First-principles data

Within r2SCAN, palladium dioxide (Fd-3m) is found to have an electronic permittivity by r2SCAN of 7.92. Within r2SCAN, Ba(IO3)2 (Cc) is found to have an electronic permittivity by r2SCAN of 3.62. Within r2SCAN, tetragonal germanium(IV) sulfide (I-42d) is found to have an electronic permittivity by r2SCAN of 5.53. barium cyanamide (Pnma) was studied in r2SCAN, where its electronic permittivity by r2SCAN equals 3.23. Within r2SCAN, Ca3SrSb4S8F4 (P1) is found to have an electronic permittivity by r2SCAN of 7.22. tantalum(V) oxybromide (C2/m) was studied in r2SCAN, where its electronic permittivity by r2SCAN equals 4.11. Within r2SCAN, vanadyl trifluoride (P21/c) is found to have an electronic permittivity by r2SCAN of 2.47. Cu2In2Se3S (C2) was studied in r2SCAN, where its electronic permittivity by r2SCAN equals 11.84.